Calculated properties

* BNi3 (Pnma): optB88-vdW//rev-vdW-DF2 (remark: not checked against measurements) enthalpy of formation at 298 K (harmonic approximation) -0.242 eV/atom